First-principles data

Within DFT (r2SCAN), LuTa3O9 (P21/m) is found to have a separation between the self-trapped electron level and the bottom of the conduction band of 0.74 eV and a self-trapping energy EST for electrons of 0.17 eV.
Ba2SrTeO6 (R-3) was studied in DFT (r2SCAN), where its separation between the self-trapped electron level and the bottom of the conduction band equals 2.34 eV, its self-trapping energy EST for electrons equals 0.79 eV and its self-trapping energy EST of an electron polaron on a metal or metalloid atom equals 0.79 eV.